Task: estimate the DFT-PBEsol result for wurtzite GaN with Sc on 25% of the cation sites, with the dopants confined to every second basal plane (stress-free, Ga36Sc12N48 cell, uniform polarization reversal through the layered hexagonal structure) (remark: not checked against measurements).
Answer: polarisation switching barrier 265.3 meV per formula unit and relative energy of the reversed state (initial state = 0, dopants not redistributed) 0.1 meV per formula unit

Task: estimate the harmonic transition-state theory on r2SCAN+rVV10//rev-vdW-DF2 result for the reaction MoO(NH)Cl3* → MoO(NH)Cl2* + Cl* on Mo/N-terminated β-Mo2N(001) (remark: the same calculation in rev-vdW-DF2 missed its lab check on barriers).
Answer: log10 k_fwd (s⁻¹) at 200 °C 12.1, log10 k_fwd (s⁻¹) at 300 °C 12.2, log10 k_fwd (s⁻¹) at 400 °C 12.3 and log10 of the reverse rate constant in s⁻¹ at 300 °C, per site at unit coverages 3.6

Q: What does rev-vdW-DF2 give for cyclo[CH(SiCl)CHCHCHCH] adsorbed on Sc/Si-terminated ScSi(010) (axes c < a < b) (remark: this method missed its lab check; the program warned about an electronic state; some starts fell apart, so it may be short-lived)?
A: The energy of formation from HCl(g), SiH4(g), CH4(g) and H2(g) is 4.54 eV.

Task: estimate the B2GP-PLYP-D3(BJ)//ωB97X-D3(BJ) result for dissociative electron attachment to gas-phase GeF2Br2 yielding Br⁻ and GeF2Br (remark: not checked against measurements).
Answer: reaction threshold energy from thermochemistry at 0 K 0.04 eV

Task: estimate the HSE06 ΔSCF on r2SCAN+rVV10 geometries result for a C atom (in C8H11O2Si; bonded to 3 H and O; one of 2 alike) of the adsorbed product of the step O-H* + SiPh(OMe)3 → O-SiPh(OMe)2* + MeOH on (101)-oriented α-cristobalite SiO2 with a single-silanol surface concentration of 4.9 × 10¹⁴ cm⁻² (at a coverage of 0.61/nm²) (remark: not checked against measurements; the product may have lower forms).
Answer: core-level C 1s binding-energy shift (relative to C bonded to 3 H and O in gaseous SiPh(OMe)3) 0.02 eV

Task: estimate the DFT-r2SCAN result for an O atom (bonded to 3 In and 1 Zn; 3.20 Å from the defect) at interstitial H (charge -1; as a hydroxyl; nearest metals In at 2.4 Å, In at 2.4 Å, In at 2.5 Å, In at 2.9 Å and Ga at 3.0 Å) in a-In–Ga–Zn–O with cation ratio In:Ga:Zn = 4:1:1 (remark: not checked against measurements; a learned potential made the glass; metals trap two of the electrons, and in HSE06 such forms are almost never as stable as charge +1; includes a lasting rearrangement of the glass; without the cell's charged background, about 0.2 eV higher per unit of positive charge; with the core hole its sign may differ).
Answer: initial-state O 1s core-level binding energy shift relative to the O average in the defect-free film 0.45 eV and O 1s binding energy shift in the initial-state approximation, relative to the same atom without the defect 0.06 eV

Q: What does PBE0-D3(BJ)/SMD//B3LYP-D4 with 12 explicit outer waters give for the aqueous-phase ligand exchange [Co(H2O)6]²⁺ + C2H3O2⁻ → [Co(C2H3O2)(H2O)5]⁺ + H2O (ligand, in any protonation state: acetate) (remark: the same calculation in ωB97M-V/SMD missed its lab check; the method's mean absolute error on like measurements is 2.2 log units)?
A: The log10 of the complex formation constant at 25 °C is 2.9.

Q: What does PBE0-D3(BJ)//ωB97X-D3(BJ) give for the gas-phase dissociative electron attachment e⁻ + InCl(NMe2)2 → In(NMe2)2 + Cl⁻ (remark: not checked against measurements)?
A: The reaction threshold energy from thermochemistry at 0 K is 0.41 eV.

Q: What does HSE06 on r2SCAN geometries give for Ga2O3 (C2/m) (β-gallia-type structure, axes b < c < a, β = 104°, in shear on (100) along [001], other stresses relaxed) (remark: on a coarse k-mesh that may miss the band edges)?
A: The Eg at the highest stress reached with r2SCAN is 3.35 eV.

Task: estimate the DFT-PBEsol result for polar orthorhombic (Pca21) ZrO2 with Ca on 3.12% of the cation sites, compensating vacancies on 1.56% of the O sites and uncompensated vacancies on 1.56% of the O sites (stress-free, one quasi-random Zr31CaO62 cell, uniform polarization reversal through the tetragonal structure) (remark: the same calculation in r2SCAN+rVV10 missed its lab check; real films switch at far lower fields).
Answer: theoretical intrinsic coercivity from the steepest slope of the polarization-reversal path, forward 7.8 MV/cm and intrinsic coercive field for backward switching, from the steepest slope of the energy path 6.0 MV/cm

Task: estimate the DFT-HSE06 result for the (C_Si–H_i) defect complex in Si-I (charge 0, spin 1/2, about C3v symmetry, nucleus: Si with 4 Si at 2.31 to 2.35 Å, 2.31 Å from the atom with the most spin, mean of 3 alike) (remark: the isotropic part lacks core polarization).
Answer: A_iso(²⁹Si) 14.7 MHz and anisotropic part b of the silicon-29 hyperfine interaction (where A∥ = a + 2b) 0.91 MHz

Task: estimate the optB88-vdW on rev-vdW-DF2 geometries result for an ordered monolayer of the thiol C11H24S (R-SH → RS* + ½ H2, R = undecyl) on bare Pt(111) (3.75 molecules per nm², 1 per cell) (remark: this kind of calculation missed its lab check; such changes were mostly too negative; noisy by about 0.05 eV).
Answer: work function difference (coated minus uncoated) -2.04 eV